Simulation summary

chlorinated α-Al₂O₃(0001) (5.1 terminal Cl/nm², 5.1 bridging OH/nm²), surface Al atom (bonded to 3 O, and to N of the adsorbate; 2.2 Å below the adsorbate-free surface's top heavy atom) beside the adsorbed product of the step O-H* + SiH(NMe2)3 → O-SiH(NMe2)2* + HNMe2, surface concentration Γ = 0.73 nm⁻² | r2SCAN+rVV10 (remark: the product may have lower forms) | shortest Al–O bond: 1.72 angstrom | d_max(Al–O): 1.80 angstrom | interatomic distance of the Al-N bond (substrate to adsorbate): 1.90 angstrom